Computed values

Hf4S5Te3 (Pm), +3% uniaxial strain along [010], other dimensions held
functional: PBE+D3(BJ)
remark: doubtful
density of states N(E) averaged over approximately E<sub>F</sub> ± 0.4 eV: 0.108 states/eV per atom

WGe (No. 198), on the lattice of RuGe
functional: rev-vdW-DF2
density of states N(E) averaged over approximately E<sub>F</sub> ± 0.4 eV: 0.572 states/eV per atom

GaAl2As3 (P-3m1)
functional: RPBE+D3+SOC
density of states N(E) averaged over approximately E<sub>F</sub> ± 0.4 eV: 0.417 states/eV per atom

Si<sub>3</sub>Sb<sub>4</sub> (No. 176), +3% uniaxial strain along [1-100]
functional: TPSS
remark: doubtful
density of states N(E) averaged over approximately E<sub>F</sub> ± 0.4 eV: 0.297 states/eV per atom

ordered ScTa<sub>0.5</sub>Nb<sub>0.5</sub>N<sub>2</sub> (No. 156), P3m1 order with 30% unlike pairs
functional: GGA-PBE
density of states N(E) averaged over approximately E<sub>F</sub> ± 0.4 eV: 0.123 states/eV per atom
total energy with respect to the P-6m2 configuration with 40% unlike-atom pairs: 84.79 meV atom⁻¹

Mo6C5 (C2/m), -0.8% biaxial strain in the (001) plane
functional: GGA-PBE
density of states N(E) averaged over approximately E<sub>F</sub> ± 0.4 eV: 0.600 states/eV per atom
E<sub>strain</sub>: 1.565 meV atom⁻¹
average in-plane stress (tensile positive): -2.663 GPa

MoSnS<sub>2</sub>Te<sub>2</sub> (No. 44)
functional: LAK
density of states N(E) averaged over approximately E<sub>F</sub> ± 0.4 eV: 0.371 states/eV per atom

CoPdNi<sub>2</sub>Si<sub>8</sub> (No. 8)
functional: SCAN
density of states N(E) averaged over approximately E<sub>F</sub> ± 0.4 eV: 0.188 states/eV per atom

MoCuAl10 (R-3)
functional: revTPSS
density of states N(E) averaged over approximately E<sub>F</sub> ± 0.4 eV: 0.495 states/eV per atom

WSiC2 (Cm), +1% uniaxial strain along [100], other dimensions held
functional: GGA-PBEsol
remark: doubtful: the average over energy may be far from the value at the Fermi level itself, and can even change the other way
density of states N(E) averaged over approximately E<sub>F</sub> ± 0.4 eV: 0.343 states/eV per atom

Ga<sub>3</sub>N<sub>2</sub>P (No. 186), at 6 GPa
functional: RPBE
density of states N(E) averaged over approximately E<sub>F</sub> ± 0.4 eV: 0.059 states/eV per atom

Sb3B5N8 (P3m1)
functional: PBE+D3(BJ)
density of states N(E) averaged over approximately E<sub>F</sub> ± 0.4 eV: 0.083 states/eV per atom

TiMo<sub>2</sub>SnS<sub>8</sub> (No. 12), -0.8% biaxial strain in the (001) plane
functional: r²SCAN
density of states N(E) averaged over approximately E<sub>F</sub> ± 0.4 eV: 0.470 states/eV per atom
E<sub>strain</sub>: 1.221 meV atom⁻¹
average in-plane stress (tensile positive): -1.013 GPa

Ta<sub>2</sub>Nb<sub>2</sub>V<sub>3</sub>N<sub>7</sub> (No. 12), +1.2% biaxial strain in the (001) plane
functional: GGA-PBEsol
density of states N(E) averaged over approximately E<sub>F</sub> ± 0.4 eV: 0.593 states/eV per atom
E<sub>strain</sub>: 3.258 meV atom⁻¹
average in-plane stress (tensile positive): 4.332 GPa

LuBa<sub>2</sub>Cu<sub>3</sub>O<sub>6</sub> (No. 123), +1.6% uniaxial strain along [001]
functional: GGA-PBE
remark: doubtful
density of states N(E) averaged over approximately E<sub>F</sub> ± 0.4 eV: 0.262 states/eV per atom

Pd2Au2In3Sn (Amm2), +1.2% uniaxial strain along [001]
functional: GGA-PBEsol
density of states N(E) averaged over approximately E<sub>F</sub> ± 0.4 eV: 0.340 states/eV per atom
applied uniaxial stress (σ > 0 for tension): 1.028 GPa

Nb<sub>3</sub>WO<sub>8</sub> (No. 71), -1.5% uniaxial strain along [010]
functional: SCAN
density of states N(E) averaged over approximately E<sub>F</sub> ± 0.4 eV: 0.412 states/eV per atom
E<sub>strain</sub>: 4.989 meV atom⁻¹
applied uniaxial stress (σ > 0 for tension): -8.337 GPa

Ba2LaCu3O7 (Pmmm), +2% biaxial strain in the (001) plane
functional: WC
density of states N(E) averaged over approximately E<sub>F</sub> ± 0.4 eV: 0.534 states/eV per atom

Mg<sub>2</sub>Cu (No. 180), -2% uniaxial strain along [1-100]
functional: r²SCAN
density of states N(E) averaged over approximately E<sub>F</sub> ± 0.4 eV: 0.307 states/eV per atom
E<sub>strain</sub>: 1.986 meV atom⁻¹
applied uniaxial stress (σ > 0 for tension): -1.605 GPa

Sc<sub>3</sub>B<sub>5</sub>As<sub>8</sub> (No. 6)
functional: revTPSS
density of states N(E) averaged over approximately E<sub>F</sub> ± 0.4 eV: 0.250 states/eV per atom

VAsBr (Cmmm), at 4 GPa
functional: GGA-PBEsol
density of states N(E) averaged over approximately E<sub>F</sub> ± 0.4 eV: 0.597 states/eV per atom
maximum local spin moment: 1.387 μ_B

Ni<sub>5</sub>Ge<sub>3</sub> (No. 15)
functional: r²SCAN
density of states N(E) averaged over approximately E<sub>F</sub> ± 0.4 eV: 0.497 states/eV per atom

IrPt<sub>3</sub>Ni<sub>4</sub>Si<sub>8</sub> (No. 6)
functional: GGA-PBE
density of states N(E) averaged over approximately E<sub>F</sub> ± 0.4 eV: 0.273 states/eV per atom

NiCu (No. 51)
functional: GGA-PBEsol
remark: doubtful
density of states N(E) averaged over approximately E<sub>F</sub> ± 0.4 eV: 1.097 states/eV per atom